We ran DFT-r2SCAN on Ga3Ni2RuSc3 (P-62m) and found that its reflectivity at 450 nm is 50 %, its reflectivity at 550 nm is 45 %, its reflectivity at 633 nm is 45 % and its reflectivity at 650 nm is 45 %.

When Ca3P2Zn4 (P-62m) is calculated with DFT-r2SCAN, the reflectivity at 450 nm is 50 %, the reflectivity at 550 nm is 49 %, the reflectivity at 633 nm is 55 % and the reflectivity at 650 nm is 55 %.